Computed values

Compound; Symmetry; System; Method; Remark; Result
Ca2NbMoO6; C2/m; (11-1) surface, ending in CaO over CaO, from the bulk band edges; r2SCAN+U; -; electron affinity (EA) 1.2 eV
calcium ferrate(IV); Pnma; (010) slab, O termination above Fe; r²SCAN; -; workfunction 5.8 eV
bismuth orthoborate; P21/c; vacancy on the bismuth sublattice (V(Bi)), growth conditions giving the lowest defect formation energy; r2SCAN with HSE06 band edges; -; midgap formation energy 1.06 eV
zinc-blende boron arsenide; -; calcium diffusing interstitially, q=+2; CCSD(T) embedded in RPA+; "The region's orbitals weren't clearly set apart from the rest in both structures, so the two regions may not be alike; this method missed its lab check"; migration energy E_m for 3D transport 2.40 eV